DFT results

| compound | symmetry | system | method | remark | magnetic moment per atom [μ_B/atom] | experiment |
|---|---|---|---|---|---|---|
| RuCo4Ni2 | I4mm, tetragonal | - | DFT-PBEsol | - | 0.98 | - |
| Ruddlesden-Popper Sr3Fe2O6(101) surface | - | d_slab = 7.5 Å | DFT-r2SCAN | not the ground state | 0.91 | - |
| MoRuIr6Co4 | P-1, triclinic | - | DFT-PBEsol | - | 0.27 | - |
| Ba3MnN3(0001) surface | P6_3/m, hexagonal | d_slab = 5.4 Å | optPBE-vdW | - | 0.04 | - |
| V4Ru3Co(110) surface | P4/mmm, tetragonal | d_slab = 8.4 Å | DFT-PBEsol | - | 0.04 | - |
| Co2Ni2Cu | - | (10-10) film, about 8 Å thick (on the ordered crystal's own axes), with Pt for the outermost Ni | DFT-HSE06 | - | 1.06 | - |
| post-perovskite CaRhO3 | - | - | vdW-DF-C09 | - | 0.01 | - |
| Co2Pt2Rh3 | Cm | - | DFT-r2SCAN | - | 0.94 | - |
| Eu5Pd2 | C2/c | (001) surface, 3.8 Å film | DFT-r2SCAN | - | 5.26 | - |
| UBiTe(001) surface | P4/nmm, tetragonal | d_slab = 8.9 Å | DFT-HSE06 | - | 0.98 | - |
| TiVO4 | I41md | - | rSCAN | - | 0.17 | - |
| Fe3Ni(100) surface | Immm, orthorhombic | d_slab = 8.6 Å | DFT-r2SCAN | - | 2.35 | - |
| Mn2FeAl3(110) surface | P4/mmm, tetragonal | d_slab = 6.0 Å | DFT-PBEsol | - | 1.11 | - |
| FeCo5Ni2(100) surface | I4/mmm, tetragonal | d_slab = 8.7 Å | DFT-r2SCAN | - | 1.74 | - |
| CrB-type MnB(100) surface | - | d_slab = 8.7 Å | DFT-PBEsol | - | 0.88 | - |
| Ni2Zn2Ge | - | slab model of the (10-10) surface, film thickness ~14 Å, plane indexed on the ordered lattice, Co replacing the outermost Ni atoms | DFT-r2SCAN | - | 0.12 | - |
| CoNi3Al3 | Imm2, orthorhombic | - | DFT-PBEsol | - | 0.13 | - |
| FePdNi4(100) surface | C2/m, monoclinic | d_slab = 11.3 Å | DFT-HSE06 | - | 1.17 | - |
| CoNi3Cu2 | P-3m1 | (0001) surface, 18.2 Å film | DFT-HSE06 | - | 0.68 | - |
| MnPtSe4 | C2/m, monoclinic | free-standing 2D crystal, 1-layer | rVV10 | not the ground state | 0.50 | - |
| ZnVO3(010) surface | Cmcm, orthorhombic | d_slab = 15.2 Å | DFT-PBEsol | - | 0.20 | - |
| ErVO4 | I41/a | - | DFT-PBEsol | - | 0.50 | - |
| BaVF6 | R-3 | - | DFT-HSE06 | - | 0.12 | - |
| WMo2Cr(110) surface | F-43m, cubic | d_slab = 4.3 Å | DFT-PBEsol | - | 0.00 | - |
| TaNbVO6 | Cm, monoclinic | - | DFT-r2SCAN | - | 0.33 | - |
| SnTaVS6 | Cm, monoclinic | - | MS-B86bl | - | 0.22 | - |
| fcc Co | - | - | DFT-r2SCAN | - | 1.85 | saturation moment per atom 1.7 μB (fcc, approximate value) |
| CoCu5Al(11-20) surface | R3m, rhombohedral | d_slab = 6.4 Å | DFT-PBEsol | - | 0.24 | - |
| Ru2Rh2Co | Immm, orthorhombic | - | mBEEF | - | 0.36 | - |
| FePt4Pd4 | I4/mmm, tetragonal | - | vdW-DF-cx | - | 0.61 | - |
| Gd2O3 | - | slab model of the (11-20) surface, roughly 7 angstroms thick | HISS | - | 2.80 | - |
| PuNiC2 | Amm2 | - | HSE03 | - | 1.33 | - |